Calculated properties

ordered W0.75Mo0.25C (Cmm2, No. 35) by PET-MAD-S 1.6 (machine-learned potential) → formation energy per atom -0.21 eV/atom